When the aqueous cleavage of the Si-F bond of Si(OSiH3)2(OH)-F (a cluster model of fluorinated SiO2) by OH⁻ (3 further explicit waters, etchant at 1 mol/L, associative path) is calculated with PBE0-D3(BJ)/SMD//B3LYP-D4 (remark: this method missed its lab check), the ΔG‡ at 25 °C (maximum rise in G from the reactants or any prior minimum) is 64.7 kJ/mol and the log10(k_Eyring/s⁻¹) per bond at 25 °C with 1 mol/L etchant is 1.5.

We ran DFT-PBEsol on RuAl (Pm-3m) (in hydrostatic tension) (remark: not checked against measurements; in r2SCAN an instability sets in before the peak) and found that its theoretical isotropic tensile strength σth (first peak in true stress) is 35.7 GPa and its nominal mean linear strain at the stress peak is 16 %.

We ran r2SCAN+rVV10 on the reaction O-H* + MoO2Cl2 → O-MoO2Cl* + HCl at a full inhibitor layer of acetic acid (bound by AcOH + OH* → C2H3O2* + H2O; 4.5 per nm²), less one molecule per cell, on hydroxylated (-111) surface of monoclinic ZrO2, with 4.5 bridging OH groups per nm² (1.33 nm² cell) (remark: not checked against measurements) and found that its ETS − E(separated reactants) is -0.81 eV, its activation barrier from the adsorbed state is 1.33 eV, its ETS(inhibited) − ETS(uninhibited), each at its best site is 1.37 eV and its ΔE_rxn (separated reactants → separated products) is -0.84 eV.

When the reaction Si-O + HBr → Si-Br + H-O of one molecule with one Si-O bond in phosphosilicate glass (PSG) with P:Si = 1:8 (Si32P4O74 model) (at one 1.63 Å bond picked for a low transition state, with the attacked Si bonded to 4 O, and the leaving O to 2 Si at an angle of 127° to the bond) is calculated with transition-state theory on r2SCAN+rVV10 (remark: not checked against measurements; the glass is a bond-switching model; may be several orders of magnitude too high; rough, as the saddle's unstable mode wasn't resolved; no tunnelling or back reaction), the log₁₀ k (k in s⁻¹, from the reactant complex, 25 °C) is -3.1 and the log₁₀ k_eff (effective rate per bond in s⁻¹, equilibrium with 1 bar gas, 25 °C) is -5.6.

We ran DFT-PBEsol on the Al–vacancy pair moving on the Rh sublattice in fcc Rh (path: the lowest for long-range travel) (remark: a rival form or path lies close; this method missed its lab check) and found that its Em(ΔV/V0 = -1.5%, hydrostatic strain) is 1.831 eV, its Em(ΔV/V0 = +1.5%, hydrostatic strain) is 1.723 eV, its diffusion barrier with -2% equibiaxial strain applied in the (111) plane (most favourable orientation) is 1.799 eV, its diffusion barrier with +2% equibiaxial strain applied in the (111) plane (most favourable orientation) is 1.614 eV, its activation energy for migration in the most favorable orientation, uniaxially stressed along [100] to -1% strain is 1.740 eV and its activation energy for migration in the most favorable orientation, uniaxially stressed along [100] to +1% strain is 1.672 eV.

We ran PW6B95-D3(BJ)//ωB97X-D3(BJ) on the homogeneous gas reaction in which HfF4 and SiH2Cl2 swap ligands to yield HfHF3 and SiHCl2F (remark: not checked against measurements) and found that its enthalpy change at 298 K from the separated reactants to the singlet activated complex of step 1 of 2 is 57.6 kJ/mol.

When Sn replacing In adjacent to a missing Ga atom in InGaZnO4 (P2/m) (with its cations ordered, in its lowest form at each charge) is calculated with hybrid DFT (HSE06) (remark: not checked against measurements), the relaxation volume at charge -1, Fermi level at the top of the valence band is 3.7 Å³ and the relaxation volume in charge state -1 with the Fermi level at the conduction band minimum is 0.0 Å³.

When a polar Pca2_1 Hf0.5Zr0.5O2(111) slab between the (0001) faces of two ruthenium electrodes shorted together (4 cation planes thick, ordered alloy, hcp Ru strained to fit the film, abrupt single-domain model, polarization counted from cubic fluorite) is calculated with r2SCAN+rVV10 (remark: not checked against measurements; rough, as the film has no bulk-like middle), the out-of-plane polarization at the film center normalized to the bulk value is 114 %.

We ran ωB97M(2) with measured sublimation enthalpies and rev-vdW-DF2's formation energy of the solid on the reaction IrH(PF3)4(g) + 2 SiH2I2(g) → IrSi(s) + SiI4(g) + 4 PF3(g) + 5/2 H2(g) (remark: the same calculation in ωB97M-V missed its lab check) and found that its 298 K reaction enthalpy is 1.59 eV.

When gaseous GaMe3(AsH3) (name: (arsine)trimethylgallium) is calculated with B2GP-PLYP-D3(BJ)//ωB97X-D3(BJ) (remark: not checked against measurements; the ion is at best metastable; a dipole-bound anion wouldn't show in this basis), the EA_adiab is -0.07 eV.

When SiClF3* dissociation to SiF3* + Cl* over the hexagonal MoSi2(10-11) surface with Si termination is calculated with RPBE//rev-vdW-DF2, the transition-state energy referenced to the vapour-phase reactant is 1.09 eV.

When Sc–O bond cleavage in Sc(OH)F(H2O)-OSc(OH)2(H2O) (a cluster model of Sc2O3) by HF in aqueous solution (3 further explicit waters, etchant at 1 mol/L, an alternative to the lowest path found, a path on which the metal first binds the new group) is calculated with ωB97M-V/C-PCM//B3LYP-D4 (remark: this method missed its lab check; the metal has fewer neighbors than in many solids, so may react far more easily than its film; the metal may hold too few waters; ωB97M-V's barriers on metals are below measured ones; forms with a further bridge, which can be much lower, were left out), the ΔG‡ at 25 °C (maximum rise in G from the reactants or any prior minimum) is 58.4 kJ/mol.

When the homogeneous gas reaction in which MoOF4 and SiH2Cl2 swap ligands to yield MoH(O)F3 and SiHCl2F is calculated with ωB97X-D3(BJ), the ΔS_rxn at 298 K and 1 bar is 19.6 J/(mol K) and the change in zero-point energy on reaction is 0.3 kJ/mol.

We ran DFT (r2SCAN) on an interstitial Cu atom in monoclinic HfO2 (in its lowest form at each charge) (remark: not checked against measurements) and found that its relaxation volume at charge -1, Fermi level at the top of the valence band is 12.5 Å³, its relaxation volume in charge state -1 with the Fermi level at the conduction band minimum is 11.6 Å³, its gradient of formation energy against tensile biaxial strain, (001) plane, charge -1, p-type limit (EF at VBM) is -193 meV/% and its strain coefficient of the formation energy for uniaxial stress along [100], tension positive, charge state q = -1, EF = VBM is -145 meV/%.

When the gas-phase silylation reaction ZnCl2 + SiHCl3 → Zn(SiCl3)Cl + HCl is calculated with transition-state theory with Eckart tunneling on CCSD(T)//ωB97X-D3(BJ) (remark: not checked against measurements; its basis overbinds saddles with such heavy atoms, so the barrier is probably too low), the base-10 logarithm of the limiting high-pressure rate constant k∞ in cm³ molecule⁻¹ s⁻¹ at 100 °C is -39.6, the base-10 logarithm of the limiting high-pressure rate constant k∞ in cm³ molecule⁻¹ s⁻¹ at 200 °C is -33.9, the base-10 logarithm of the limiting high-pressure rate constant k∞ in cm³ molecule⁻¹ s⁻¹ at 300 °C is -30.2 and the base-10 logarithm of the limiting high-pressure rate constant k∞ in cm³ molecule⁻¹ s⁻¹ at 400 °C is -27.6.

We ran LAK with a full core hole on r2SCAN geometries on an O atom (neighbours Zn at 1.93 Å (which has 4 O), Zn at 1.94 Å (4 O), Zn at 2.05 Å (4 O), In at 2.26 Å (5 O)) in amorphous InZnO_x (In/Zn = 1/3) (defect-free, quenched sample 1, 1 eV broadening, energy scale calibrated to ZnO's measured peak) (remark: such values missed their lab check; a learned potential made the glass) and found that its photon energy at which the O K-edge absorption cross section first reaches 0.25 Mb is 531.84 eV, its centroid energy of the O K-edge absorption spectrum between 528 and 548 eV is 538.85 eV, its energy position of peak 1 of 4 in the O K-edge X-ray absorption near-edge structure is 535.7 eV, its E_peak (O K-edge XAS, 2nd of 4 peaks) is 537.3 eV, its O K-edge photoabsorption peak location (no. 3 of 4) is 541.8 eV and its 4th peak energy in O K-XANES (of 4 peaks) is 545.7 eV.